Calculated properties

We ran LAK on r2SCAN geometries on an O atom (bonded to 2 In, 1 Ga and 1 Zn; 2.60 Å from the defect) at an O vacancy (charge +2; the missing O was bonded to 2 In and 2 Zn; nearest metals In at 2.4 Å, Zn at 2.4 Å, Zn at 2.5 Å, In at 2.7 Å and Ga at 3.4 Å) in amorphous InGaZnO4 with a low mass density of 5.24 g cm⁻³ (remark: such values missed their lab check; a learned potential made the glass) and found that its quadrupole coupling C_Q of ¹⁷O is -1.78 MHz.